Simulation summary

Task: estimate the HSE06 result for nitrogen substituting for oxygen in amorphous indium gallium zinc oxide (In:Ga:Zn = 4:1:1) (mean over 4 sites with 3 In around the replaced O) (remark: a learned potential made the glass; not checked against measurements, and a related check on crystals missed; a single hole may be bound too weakly).
Answer: (+1/0) defect level below the bottom of the conduction band 0.45 eV

Task: estimate the r2SCAN with HSE06 band edges result for magnesium-site aluminum (AlMg) in Mg1 Se8 Zn7 (F-43m) (an ordered alloy, with the pure elements as reservoirs) (remark: not checked against measurements).
Answer: formation energy with the Fermi level at midgap 0.60 eV and most stable charge state with the Fermi level at midgap 1 e

Q: What does PBEsol ΔSCF on r2SCAN+rVV10 geometries give for a surface O atom (bonded to Ge, and to Zr of the adsorbate; 0.1 Å above the adsorbate-free surface's top heavy atom) beside the adsorbed product of the step O-H* + ZrCl4 → O-ZrCl3* + HCl on Ge(100)-(2×1) with every dimer capped by one OH and one H, the OH groups aligned on one side of the row (coverage 0.78 per nm²) (remark: its lab check passed, but had no case like this; the product may have lower forms)?
A: The O 1s binding energy (referenced to the vacuum level of the adsorbate-free surface, calibrated to one measured line) is 535.23 eV.

Q: What does HSE06 give for a pair made of a substitutional indium dopant and a substitutional gold dopant (InSi–AuSi) in diamond cubic elemental silicon (Fd-3m) (charge +1, spin 1/2, about Cs symmetry, nucleus: Si with 4 Si at 2.33 to 2.36 Å, 6.19 Å from the atom with the most spin, mean of 2 alike)?
A: The site spin magnetisation (Voronoi-cell integration) is 0.026 electrons, the atomic s spin population ρs (PAW sphere) is 0.001 electrons, the p contribution to the site's PAW-sphere spin magnetisation is 0.011 electrons and the integrated d spin density inside the atomic PAW sphere is 0.001 electrons.

Task: estimate the optB86b-vdW on r2SCAN geometries result for Ti in solid solution in HfB2 (hafnium diboride) (P6/mmm) (rich limits set by the pure elements or spontaneous vacancies, ignoring other compounds) (remark: not checked against measurements; may not be converged with the cell's size; this route is in doubt).
Answer: Hf-rich equilibrium activation enthalpy of interstitial diffusion, with its most stable site as the zero of energy 12.73 eV and B-rich equilibrium activation enthalpy of interstitial diffusion, with its most stable site as the zero of energy 15.85 eV

Task: estimate the transition-state theory with Eckart tunneling on r2SCAN-D4//ωB97X-D3(BJ) result for the gas-phase protolysis RuCp2 + HBr → RuCpBr + CpH (remark: the same calculation in ωB97M-V missed its lab check on rates).
Answer: log10 k_HPL at 100 °C (k in cm³/molecule/s) -29.6, log10 k_HPL at 200 °C (k in cm³/molecule/s) -25.1, log10 k_HPL at 300 °C (k in cm³/molecule/s) -22.8 and log10 k_HPL at 400 °C (k in cm³/molecule/s) -21.3

Q: What does r2SCAN+rVV10 give for a C atom (bonded to 3 H and C; one of 4 alike) of intact adsorbed Zr(NEtMe)4 on pristine NiSi(010) in the Pnma setting with b as the smallest lattice parameter (coverage 0.44 per nm²) (remark: the thin slab distorts; the surface is metastable, as it has a lower form; partly dissociated, with a bond stretched by over 18%)?
A: The bonded C–H distance is 1.09 Å, the d_C-C is 1.51 Å and the height above the topmost non-hydrogen atom of the adsorbate-free surface is 2.8 Å.

Q: What does PBEsol ΔSCF on r2SCAN+rVV10 geometries give for a C atom (in C3H9O3Sn; bonded to 3 H and O; one of 3 alike) of the adsorbed product of the step O-H* + Sn(OMe)4 → O-Sn(OMe)3* + MeOH on ZnO(0001) (wurtzite, hydroxylated, 5.6 bridging OH/nm²) (coverage 0.92 per nm²) (remark: not checked against measurements; the slab has an unscreened polarization field; the product may have lower forms)?
A: The core-level C 1s binding-energy shift (relative to C bonded to 3 H and O in gaseous Sn(OMe)4) is -2.65 eV.

Q: What does HSE06 give for a pair made of a lithium interstitial defect and oxygen-site carbon (Li_i–C_O) in monoclinic hafnium dioxide (P2_1/c) (charge 0, spin 1/2, on the O site with 4 Hf at a mean 2.20 Å, about C1 symmetry, nucleus: O with 4 Hf at 2.16 to 2.28 Å, 2.64 Å from the atom with the most spin)?
A: The isotropic hyperfine interaction with the oxygen-17 nucleus is -11.8 MHz, the anisotropic part b of the ¹⁷O hyperfine interaction (A∥ = a_iso + 2b) is -5.36 MHz, the site spin magnetisation (Voronoi-cell integration) is 0.032 electrons, the atomic s spin population ρs (PAW sphere) is 0.002 electrons and the p contribution to the site's PAW-sphere spin magnetisation is 0.024 electrons.

Task: estimate the r2SCAN on HSE06 geometries result for yttrium-site iron (FeY) in cubic yttrium(III) oxide (Ia-3) (charge -1, spin 2, on the Y site with 6 O at a mean 2.28 Å, about Ci symmetry, nucleus: Fe with 6 O at 2.22 to 2.31 Å, part of the defect and with the most spin).
Answer: site spin magnetisation (Voronoi-cell integration) 3.717 electrons

Task: estimate the transition-state theory on ωB97M-V//r2SCAN+rVV10 result for the reaction O-SiHMe(OEt)* + O3 → O-SiMe(OEt)(OOOH)* (oxidant's insertion; following O-H* + SiHMe(OEt)2 → O-SiHMe(OEt)* + EtOH; the grafted Si is bonded to one O of the surface) on hydroxylated α-cristobalite SiO2(101) with 4.9 single silanols per nm² (1.63 nm² cell) (remark: not checked against measurements; one determinant describes ozone poorly).
Answer: base-10 logarithm of the rate constant (s⁻¹) at 300 °C, with the adsorbed state as the initial state 6.2 and base-10 logarithm of the rate constant (s⁻¹) at 400 °C, with the adsorbed state as the initial state 7.0

Task: estimate the PBEsol ΔSCF on HSE06 geometries result for an O atom (bonded to 2 Si at 1.61 to 1.68 Å with an angle of 134°; 3.3 Å from the defect's centre; 0.8 Å into the amorphous SiO2 from the interface) at a Si dangling bond (backed by three Si) (charge -1; 0.5 Å into the Si0.75Ge0.25 from the interface) in a stack of SiO2 on Si0.75Ge0.25(001) strained to Si (remark: atoms' shifts narrowly missed their lab check; one small model of the interface; the alloy is an ordered stand-in).
Answer: O 1s core-electron binding energy shift (ΔCEBE), zeroed at the interior average of the amorphous SiO2 film without the defect -1.58 eV, initial-state (IS) core-level shift ΔEIS of O 1s, with the mean binding energy inside the defect-free amorphous SiO2 taken as zero -0.55 eV and final-state contribution to the O 1s core-level shift relative to the mean line inside defect-free amorphous SiO2 -1.03 eV

Q: What does r2SCAN+rVV10 give for the removal of one surface atom as NH3(g) on GaN(0001) surface precovered with 3/4 ML OH and 1/4 ML H2O atop Ga, with 7.6 HF per nm² then adsorbed (1.05 nm² cell) (remark: not checked against measurements; a rebuilt layer, which a real surface needn't reach; an upper bound; the polar slab has an unscreened field; the starting surface has a lower form)?
A: The ΔE_rem (minimum over sites found, any ligands supplied by the surface) is 1.81 eV.

Task: estimate the RPBE//rev-vdW-DF2 result for the elementary step (CH3)3CNH2* → CH3C(CH2)(CH3)NH2* + H* on CH2CHCHCH2-covered Mo(110) with 1.8 preadsorbed CH2CHCHCH2 per nm² (1.12 nm² cell) (remark: the layer has a lower arrangement that the search missed; any barrier to entering the layer is left out).
Answer: transition-state level on the energy profile, with the gas-phase reactant as zero 0.93 eV

Task: estimate the B2GP-PLYP-D3(BJ)//ωB97X-D3(BJ) result for the gas-phase dissociative electron attachment e⁻ + Sc(NMe2)3 → Sc(NMe2)2 + NMe2⁻ (remark: not checked against measurements).
Answer: thermodynamic energy threshold E_thr at 0 K 3.32 eV

Q: What does HSE06+rVV10 on r2SCAN+rVV10 geometries give for single Pt atom on suspended pristine single-layer 1H-WSe2, 4% biaxial tension applied (remark: not checked against measurements; the top is a crossing of two electronic states; assumes that the spin changes freely)?
A: The out-of-plane migration barrier through the layer, starting at the deepest site is 1.17 eV.

Q: What does rev-vdW-DF2 give for the saddle-point configuration for an inward S hop at the Ru(0001) surface (1.7 S atoms/nm², between its most stable site on the surface and that 2.15 to 4.3 Å deep) (remark: the saddle leads to a state with a displaced host atom)?
A: The h_S above the clean-surface top atomic plane is -2.82 Å and the d_min(S–Ru) is 2.11 Å.

Task: estimate the r²SCAN result for amorphous Na2Si2O5 with one added Ir atom (charge 0, mean over cells' lowest sites) (remark: a learned potential made the glass).
Answer: electrons lost by Ir according to Bader charge analysis -0.17 e and total magnetization 1 μB

Task: estimate the LC-ωPBE-D3(BJ)/SMD//B3LYP-D4 result for H3O⁺-mediated In–P bond hydrolysis in In(OH)2(H2O)–PH2 (InP cluster model) in aqueous solution (2 further explicit waters, etchant at 1 mol/L, hydrolysis) (remark: this method missed its lab check; the change with temperature is unreliable; the metal has fewer neighbors than in many solids, so may react far more easily than its film; the metal may hold too few waters; ωB97M-V's barriers on metals are below measured ones).
Answer: log10 of the Eyring rate constant per bond (s⁻¹) at 80 °C and 1 M etchant 2.2 and log10 of the Eyring rate constant per bond (s⁻¹) at 160 °C and 1 M etchant 4.1

Q: What does RPBE on rescaled r2SCAN geometries give for a single H atom inserted into amorphous W4N (mean over cells, without zero-point energy) (remark: not checked against measurements; for H in metallic glasses such barriers are mostly above the measured ones; a learned potential made the glass)?
A: The permeation activation energy EP per atom with respect to H2 gas is 0.82 eV and the Ea for diffusion is 0.88 eV.

Task: estimate the HSE06 result for aluminum-site silicon (SiAl) in sapphire (aluminium oxide) (net spin 1 μB at charge 0 and 0 μB at charge -1, in a metastable form at charge 0) (remark: it has rearranged away from the named sites; one charge is never the lowest (negative U); such energies were too low in their lab check).
Answer: photon energy of vertical emission on electron capture at charge 0, if radiative 0.41 eV, vertical photoionization energy for electron emission from charge state -1 4.36 eV, vertical emission energy for radiative capture of a hole by the defect in charge state -1 3.75 eV and E_opt (vertical), hole photoionization to the valence band from charge 0 7.71 eV

Q: What does rev-vdW-DF2 give for the band of the symmetric Sn-F stretch of F bonded to two Sn (6 modes per cell) on fluorinated rutile SnO2(110), with 4.7 terminal F and 4.7 bridging F per nm² (1.3 nm² cell) (remark: such values missed their lab check in r2SCAN+rVV10)?
A: The harmonic freq. (intensity-weighted avg.) is 447 cm⁻¹.

Q: What does ωB97M-V/SMD//B3LYP-D4 give for the aqueous oxidation of the Si-Ge bond of Si(OH)2-Ge on an edge of a ten-atom cage cut from silicon and capped with H, as on a (100) face, with Si elsewhere (a cluster model of SiGe) by peracetic acid (3 further explicit waters, etchant at 1 mol/L, multistep oxidation) (remark: this method missed its lab check; ωB97M-V's barriers for Ge and SiGe are far above those from measured etch rates)?
A: The Gibbs free energy barrier at 25 °C (largest rise from the reactants or any preceding minimum) is 70.7 kJ mol⁻¹, the log10 of the Eyring rate constant per bond (s⁻¹) at 25 °C and 1 M etchant is 0.4 and the log k2 (Eyring, per bond, k2 in M⁻¹ s⁻¹, 25 °C, infinite dilution) is 0.4.

Task: estimate the r2SCAN+rVV10 on rescaled r2SCAN geometries result for P bound to the Ti vacancy in TiC (titanium monocarbide) (Fm-3m) (P next to 4 C, host C displaced off the lattice sites, including the vacancy's formation, P taken from P2 gas, removed Ti referred to the pure element) (remark: not checked against measurements).
Answer: solution energy without ZPE correction 4.10 eV and solution energy including r2SCAN zero-point energy 4.16 eV